compound & space group & case & method & remark & result \\
\hline
zinc-blende SiGe & - & pair made of fluorine in an interstitial position and a boron-for-silicon substitution, an ordered alloy, charge -1, spin 1/2, about C3v symmetry, nucleus: Si with 4 Ge at 2.36 to 2.40 Å, 2.36 Å from the atom with the most spin, mean of 3 alike & HSE06 & this charge is never the stable one; probably depends on the cell's size; the isotropic part lacks core polarization & isotropic part of the ²⁹Si hyperfine tensor -71.8 MHz; b(²⁹Si) (A∥ = a + 2b) -2.31 MHz \\
SiO$_2$ on the polar planes of SiC (4H polytype) & - & Si atom (bonded to 4 C at 1.74 to 1.90 Å; 2.8 Å from the defect's centre; 3.7 Å into the 4H-SiC from the interface at the Si face (0001) of 4H-SiC) at a Si vacancy (charge +1; spin moment 1 μB; 5.8 Å into the 4H-SiC from the interface at the Si face (0001) of 4H-SiC) in a stack & r2SCAN ΔSCF on HSE06 geometries & atoms' shifts narrowly missed their lab check; one small model of the interface; the mean of any spin-split line; atoms move off their sites; the frozen core made Si's shifts 12% too large in test molecules & Si 2p binding energy shift with respect to the average in the interior of defect-free 4H-SiC -0.29 eV \\
Si(111), with one H on each top Si atom & - & etch step (*Si)3SiH + Br(g) → (*Si)3Si• + HBr(g) (Br• taking H), 1.15 nm² cell & HSE06-D3(BJ)//r2SCAN+rVV10 with a CCSD(T) cluster correction & not checked against measurements; the product is barely a minimum; without the halogen atom's spin-orbit coupling & reaction energy from separated reactants to adsorbed products -0.50 eV \\
COOH* → COH* + O* on Rh(100) & - & - & harmonic transition-state theory on RPBE//rev-vdW-DF2 & - & log₁₀ of the forward rate constant k$_f$ (s⁻¹) at 200 °C 2.6; log₁₀ of the forward rate constant k$_f$ (s⁻¹) at 300 °C 4.5; log₁₀ of the forward rate constant k$_f$ (s⁻¹) at 400 °C 5.8; base-10 logarithm of the per-site reverse rate constant in s⁻¹ at 300 °C and unit coverages 3.8 \\
reconstructed amorphous SiO$_2$ with free OH, plus 4.1 HCl per nm² & - & recoil ejection of SiCl2 from the surface, 1.45 nm² cell, 0 K, initial velocity along the outward normal given to the whole SiCl$_2$ unit, which is anchored by 2 Si-O bonds and whose Si sits 1.29 Å below the top atom & HSE06 on r2SCAN geometries & not checked against measurements; a learned potential made the glass & energy cost of removing a neutral SiCl$_2$ group with both fragment and surface held rigid 10.02 eV \\
monoclinic ZrO$_2$ & - & silicon-for-zirconium substitution, charge -1, C1 symmetry, local vibrational mode: the highest of 2, mainly a stretch of O-Si & r2SCAN & - & fraction of the mode's kinetic energy on one O atom 1.66 Å from the defect Si atom 0.67; mode kinetic energy fraction on the defect Si 0.17; fraction of the mode's kinetic energy on one O atom 1.69 Å from the defect Si atom 0.07 \\
cubic Cu & Fm$\bar{3}$m, No. 225 & substitutional-interstitial Ag-B pair (Ag on the Cu site), periodic simulation cell of 108 sites & r2SCAN & not checked against measurements; the lone B has another site of nearly the same energy & E$_{bind}$ for the most energetically favourable geometry found (positive if bound) 0.106 eV \\
rutile TiO2 & P42/mnm & Ga on Ti's site next to Ga on Ti's site, charge -1, spin 1/2, about C2 symmetry, nucleus: O with 3 Ti at 1.94 to 2.00 Å, 2.74 Å from the atom with the most spin, mean of 4 alike & HSE06 & this charge is never the stable one & PAW-sphere p spin population of the atom 0.016 electrons \\
the gas-phase silylation Ni(CH2CHCH2)Cp + Si2Cl6 → Ni(SiCl3)Cp + SiCl3CH2CHCH2 & - & - & ωB97M-V//ωB97X-D3(BJ) & not checked against measurements; a far lower saddle may exist & relative enthalpy ΔH of the singlet TS in step 1 of 2 at 298 K (separated reactants as zero) 127.7 kJ mol⁻¹ \\
hexagonal CoSn & P6/mmm, No. 191 & slip by 1/3[2$\bar{1}$$\bar{1}$0] on the (01$\bar{1}$0) plane, interplanar spacing 1.51 Å at the slip plane & PBEsol on r2SCAN geometries & not checked against measurements & unstable SFE with out-of-plane relaxation only 1392 mJ/m² \\
amorphous indium zinc oxide with an atomic In:Zn ratio of 1:2 & - & O atom (neighbours Zn at 1.97 Å (which has 5 O), Zn at 2.03 Å (4 O), Zn at 2.04 Å (4 O), Zn at 2.06 Å (4 O), Zn at 2.50 Å (5 O); 2.85 Å from the defect) at an O vacancy holding one H (charge -1; as H on metal; the missing O was bonded to 4 Zn; nearest metals Zn at 1.7 Å, Zn at 1.8 Å, Zn at 2.3 Å, Zn at 3.2 Å and Zn at 3.4 Å) & HSE06 ΔSCF on r2SCAN geometries & not checked against measurements; a learned potential made the glass; it may ionize in a larger cell; metals trap two of the electrons, and in HSE06 such forms are almost never as stable as charge +1; includes a lasting rearrangement of the glass; without the cell's charged background, about 0.2 eV higher per unit of positive charge & O 1s binding energy relative to the average for oxygen in the defect-free film 0.15 eV \\
amorphous indium gallium zinc oxide with an atomic ratio of In:Ga:Zn = 3:2:1 & - & O atom (bonded to 1 In, 1 Ga and 1 Zn; 2.57 Å from the defect) at an O vacancy holding two H (charge +2; as one H on metal and a hydroxyl; the missing O was bonded to 2 In, 1 Ga and 1 Zn; nearest metals Zn at 1.8 Å, Ga at 1.9 Å, In at 2.8 Å, In at 2.8 Å and In at 3.2 Å) & r2SCAN & such values missed their lab check; a learned potential made the glass & oxygen-17 quadrupolar coupling C_Q 3.23 MHz; electric field gradient asymmetry parameter 0.47 \\
cubic Co & Fm$\bar{3}$m, No. 225 & C_i–C_i defect pair, 108-site cell, d(C–C) = 3.72 Å, 1 host neighbor in common, CN(C–Co) = 6 for each & r2SCAN & - & relaxation volume difference ΔΩ$_{rel}$ (pair minus sum of isolated defects) 1.5 Å^3; largest displacement among the host lattice atoms 0.17 Å; Bader charge on C -0.98 e; d$_{min}$(C-Co) 1.82 Å \\
fcc Al & - & gold–vacancy pair, at the lowest point of the migration energy curve & PBEsol & a rival form or path lies close; this method missed its lab check & lowest principal value of the force dipole tensor (positive when it dilates the crystal) -4.3 eV; P$_2$, elastic dipole tensor eigenvalue with P$_1$ ≤ P$_2$ ≤ P$_3$ (positive for expansion) -2.8 eV; largest principal value of the elastic dipole tensor (positive for lattice expansion) -2.6 eV \\
a single F adatom on bare CoSi2(111), ending in a Si-Co-Si trilayer & - & - & rev-vdW-DF2 & not checked against measurements & adsorption energy relative to the free atom (negative = bound) -4.890 eV \\
RhF$_3$ adsorbed on the Cl-precovered (3.0 nm⁻²), Al/Rh-terminated RhAl(110) surface & - & in-plane cell area 1.01 nm² & optB88-vdW//rev-vdW-DF2 & the same calculation in rev-vdW-DF2 missed its lab check on clean surfaces & adsorption energy E$_{ads}$ (negative = bound) -5.99 eV \\
HfO2 & Pca21 & Si on Hf's site next to Y on Hf's site, in its lowest form at each charge & r2SCAN & the pair may not be bound; not checked against measurements & (-1/-3) thermodynamic transition level above the valence band edge 4.44 eV; pressure coefficient of the energy separation from the VBM up to the (-1/-3) level 21 meV/GPa; pressure coefficient of E$_C$ − ε(-1/-3) -9 meV/GPa \\
aqueous Ti-O scission with OH⁻ as the etching species (Ti(OH)$_2$F-OTi(OH)$_3$ cluster for TiO$_2$) & - & 1 M etchant, +3 explicit H2O, hydrolytic cleavage & PBE0-D3(BJ)/SMD//B3LYP-D4 & this method missed its lab check; includes the metal's uptake of water; the metal may hold too few waters; forms with a further bridge, which can be much lower, were left out & Gibbs free energy of association of the separated reactants into the reactant complex at 25 °C -33.4 kJ mol⁻¹; free energy barrier to Ti–O bond breaking measured from the isolated reactants at 25 °C -7.1 kJ mol⁻¹ \\
HfO$_2$/SiO$_2$ on Si$_{0.5}$Ge$_{0.5}$(001) pseudomorphically strained to Si & - & O vacancy (charge 0; 2.3 Å into the amorphous SiO2 from the Si0.5Ge0.5/SiO2 interface at the channel's upper face; nearest its centre are Si at 1.2 Å, Si at 1.4 Å and O at 2.2 Å) in a stack & PBEsol on HSE06 geometries & atoms' shifts narrowly missed their lab check; one small model of the interface; the alloy is an ordered stand-in & initial-state Si 2p BE with the defect minus that without it, for one atom 1.2 Å from the defect center -0.12 eV; initial-state Si 2p BE with the defect minus that without it, for one atom 1.4 Å from the defect center -0.09 eV; initial-state O 1s BE with the defect minus that without it, for one atom 2.2 Å from the defect center 0.01 eV; initial-state ΔBE(O 1s) due to the defect (single atom, lower ΔBE of 2 site types 2.3 Å from defect center) 0.02 eV; defect-induced O 1s XPS binding energy shift in the initial-state approximation, averaged over the 2 atoms forming the higher-valued of 2 sets located 2.3 Å from the center of the defect 0.11 eV; initial-state O 1s BE with the defect minus that without it, for one atom 2.6 Å from the defect center -0.08 eV \\
HfSiO4 & I41/amd & F on O's site next to N on O's site, charge +1, spin 1/2, about Cs symmetry, nucleus: O with 1 Si at 1.63 Å and 2 Hf at 2.11 to 2.29 Å, 2.76 Å from the atom with the most spin, mean of 2 alike & DD-PBE0 on HSE06 geometries & the sign means little, as η is near 1 & ¹⁷O NQCC -2.79 MHz \\
amorphous In-Ga-Zn oxide (In:Ga:Zn = 10:1:1) & - & O atom (bonded to 2 In and 1 Ga; to 2 In, 1 Ga and 1 Zn without the defect; 3.19 Å from the defect) at interstitial H (charge +1; as a hydroxyl; nearest metals In at 2.7 Å, In at 2.7 Å, In at 2.9 Å, Zn at 3.1 Å and In at 3.1 Å) & HSE06 on r2SCAN geometries & such values missed their lab check; a learned potential made the glass & oxygen-17 quadrupolar coupling C_Q 4.51 MHz \\
hexagonal Al$_3$Ir & P6$_3$/mmc, No. 194 & isolated [0001] nanowire with a diameter of 0.45 nm, made, modeled as a periodic Al$_6$Ir$_2$ cell of 8 atoms & r2SCAN & partly reconstructed from the ideal cut; magnetic here, unlike the bulk, perhaps spuriously; another spin state competes & density of states at the Fermi level 0.519 states/(eV atom) \\
triclinic Ge$_4$Se$_3$S & P$\bar{1}$, No. 2 & erbium-for-germanium substitution, ordered alloy, Wyckoff position 2i with 1 S and 2 Se neighbors at an average distance of 2.53 Å & DD-RSH-CAM + a hydrogenic model with r2SCAN's band mass & this method missed its lab check; 4f levels left out & (+1/0) thermodynamic transition level above the valence band edge 1.40 eV; (+1/0) thermodynamic transition level below the conduction band edge 0.01 eV \\
Ir(111): AlH$_2$(acac)* -> AlH$_2$* + acac* & - & acac: acetylacetonate & rev-vdW-DF2 & this method missed its lab check; a bond is so stretched that an adsorbate may be little more than its pieces; the barrier may be far too high, as the path may not begin at the reactant's lowest pose & forward barrier E$_a$,fwd, referenced to the adsorbed reactant 2.35 eV \\